DFT results

## Cl-terminated Si(001)-(2×1) under −1.5% in-plane strain, reaction SiCl2(g) + Cl* → SiCl3* (insertion in a surface bond) at a surface Si atom, A = 2.29 nm² per surface cell
ωB97M-V//r²SCAN+rVV10 with a CCSD(T) cluster correction results
remark: not checked against measurements
adsorption energy before reaction (negative if bound): -0.30 eV
reaction energy (from the separated reactants to the product): -1.52 eV

## low-quartz SiO2 (0001) surface capped with F at 9.7 atoms per nm², etch step (*O)SiF3 + HF(g) → *OH + SiF4(g) (HF breaking the last Si-O back bond; once the site has reacted with 1 HF), simulation cell of 1.44 nm²
rev-vdW-DF2//r²SCAN+rVV10 results
remark: not checked against measurements
adsorption energy before reaction (negative if bound): -0.24 eV
reaction energy (from the separated reactants to the separated products): -0.19 eV
reaction energy (from the separated reactants to the adsorbed products, before desorption): -0.53 eV
desorption energy of the gaseous product: 0.34 eV